DFT results

Sn2GeSeTe2 [P3m1, #156] | DFT-PBEsol | K0: 43 GPa
Ga2Al4As2PSb3 [Pm, #6] | PET-OMat-S (machine-learned potential) | K0: 56 GPa
GaVC2 [P63mc, #186] | MACE-MPA-0 (machine-learned potential) | K0: 168 GPa
BaCaPt3O8 [R3m, #160] | DFT (LDA) | K0: 129 GPa
lonsdaleite (carbon) | PET-OMat-S (machine-learned potential) | K0: 426 GPa [experiment: C (diamond, Fd-3m): bulk modulus = 443 GPa]
Sn5SiC6 [P31m, #157] | SevenNet-l3i5 (machine-learned potential) | K0: 121 GPa
YPtSn [F-43m, #216] | DFT-PBEsol | K0: 104 GPa
Pd2GeSi [Pmn21] | SevenNet-l3i5 (machine-learned potential) | K0: 137 GPa
ordered Al0.5InGa0.5O3 [R3, #146] | SevenNet-l3i5 (machine-learned potential) | K0: 182 GPa
AlGa3N2P2 [P3m1] | DFT-PBEsol | K0: 111 GPa
LaYGeO5 [Pc] | DFT-PBE | K0: 86 GPa
ordered In0.25Ga0.25Al0.5P0.75As0.25 [Pmm2, #25] | PET-OMat-S (machine-learned potential) | K0: 71 GPa
MgP2O6 [C2/m] | DFT (LDA) | K0: 59 GPa
Ca2ZnCoSi4O12 [C2, #5] | rigid-ion Morse (force field) | K0: 104 GPa
trirutile magnesium antimonate | SevenNet-l3i5 (machine-learned potential) | K0: 161 GPa
ordered Mg0.25Cd0.25Zn0.5O [Amm2, #38] | SevenNet-l3i5 (machine-learned potential) | K0: 103 GPa